Al₂NiRh in P4/mmm
functional: PBEsol
single-crystal elastic constant C13: 161.0 GPa
single-crystal elastic constant C33: 246.3 GPa
single-crystal elastic constant C44: 122.9 GPa
Poisson's ratio from the Hill-averaged bulk and shear moduli: 0.304
polycrystalline longitudinal sound velocity: 6.522 km s⁻¹
transverse elastic wave velocity in the polycrystal: 3.460 km s⁻¹

W₇Ti in Im3̄m
functional: r2SCAN
atomic volume: 15.8 Å³/atom

Cu2MoRu in P4/mmm
functional: r2SCAN
orientation-averaged ρλ product: 7.523 10⁻¹⁶ Ω m²
ab-plane ρ × λ: 5.500 10⁻¹⁶ Ω m²
ρλ along the c-axis: 28.47 10⁻¹⁶ Ω m²
Poisson's ratio from the Hill-averaged bulk and shear moduli: 0.355
polycrystalline longitudinal sound velocity: 5.620 km s⁻¹
transverse elastic wave velocity in the polycrystal: 2.668 km s⁻¹

fcc Pd
functional: SevenNet-l3i5 (machine-learned potential)
K_0: 166 GPa
experiment: bulk modulus 180.8 GPa (fcc)

Al₃Pt₂ in P3̄m1
functional: LDA
density of states within about 0.2 eV of the Fermi energy: 0.173 states/eV per atom

delta-TiH₂ in Fm3̄m, under biaxial strain of -1% in the (001) plane
functional: PET-MAD-S 1.6 (machine-learned potential)
strain energy: 0.246 meV atom⁻¹
mean in-plane stress (negative in compression): -0.667 GPa

L10 AuCu in P4/mmm, at 9 GPa
functional: PBEsol
density of states within about 0.2 eV of the Fermi energy: 0.299 states/eV per atom
⟨v_F⟩: 10.62 10⁵ m/s
VRH shear modulus G: 46.10 GPa
Hill-averaged Young's modulus: 129.2 GPa
single-crystal elastic constant C11: 264.7 GPa
single-crystal elastic constant C12: 189.1 GPa
experiment: AuCu (fcc, Fm-3m) at ambient pressure: Young's modulus 102.97 GPa (polycrystal)

LiHF₂ in I4/mcm
functional: PBE
calculated E_g (direct): 7.815 eV

nickeline (NiAs) in P63/mmc, +0.75% uniaxial strain along [0001]
functional: PBEsol
ab-plane ρ × λ: 8.326 10⁻¹⁶ Ω m²
ρλ along the c-axis: 7.733 10⁻¹⁶ Ω m²
strain energy: 0.408 meV atom⁻¹
uniaxial stress (tension positive): 1.267 GPa

IrNb₃ in Pm3̄n
functional: PBEsol
remark: without LO-TO splitting
highest Γ-point phonon frequency: 295 cm⁻¹

La₃Ca in Pm3̄m
functional: PET-OMAD-S (machine-learned potential)
K_0: 23 GPa

rock-salt BaTe in Fm3̄m, +0.75% [110] uniaxial strain
functional: MACE-MPA-0 (machine-learned potential)
strain energy: 0.309 meV atom⁻¹
uniaxial stress (tension positive): 0.298 GPa